Task: estimate the HSE06+D3(BJ) result for a near-interface hydrogen interstitial in a-Al2O3/ML-WSe2 (0.4 Å from interface 2 on the monolayer WSe2 side, q = +1: bonded to 1 O, q = -1: bonded to 1 Al) (remark: one site in one model; a metastable level; includes a wider rearrangement of the stack; not converged with the cell's size; a charge may be bound only by the small cell; this method missed its lab check).
Answer: (0/-1) charge transition level above the VBM of monolayer WSe2 0.06 eV, (0/-1) CTL below the CBM of monolayer WSe2 1.69 eV, (0/-1) charge transition level above the VBM of amorphous Al2O3 2.26 eV and energy from the 0/-1 transition level up to the amorphous Al2O3 CBM 3.18 eV

Q: What does HSE06+D3(BJ) give for V_W near the a-HfO2/1L-WSe2 interface (3.2 Å from interface 1 on the monolayer WSe2 side, 6-fold Se-coordinated site) (remark: one site in one model; a metastable level; the carrier is trapped on other atoms nearby; not converged with the cell's size; this method missed its lab check)?
A: The (-2/-3) charge transition level above the VBM of monolayer WSe2 is 1.18 eV, the (-2/-3) CTL below the CBM of monolayer WSe2 is 0.56 eV, the (-2/-3) charge transition level above the VBM of amorphous HfO2 is 3.54 eV and the energy from the -2/-3 transition level up to the amorphous HfO2 CBM is 2.02 eV.